{"compound": "CaIn2F8", "space_group": "P2_1/c", "system": "element: F", "method": "BSE on r2SCAN", "Bethe-Salpeter exciton binding energy Eb of the first F 1s absorption peak [eV]": 1.4, "F K-edge linear dichroism [Mb]": 1.81}